{"compound": "YBrF2", "space_group": "No. 166", "method": "r²SCAN+rVV10", "dNN(Y–F) [Å]": 2.25, "dNN(Y–Br) [Å]": 3.00}
{"compound": "triclinic CuWO4", "space_group": "No. 2", "method": "r2SCAN meta-GGA", "dNN(W–O) [Å]": 1.77, "dNN(Cu–O) [Å]": 1.93}
{"compound": "Ba2Ni", "space_group": "No. 186", "method": "r²SCAN+rVV10", "dNN(Ba–Ni) [Å]": 3.05}
{"compound": "In2V2O7", "space_group": "No. 8", "method": "r²SCAN+U", "dNN(V–O) [Å]": 1.74, "dNN(In–O) [Å]": 2.11}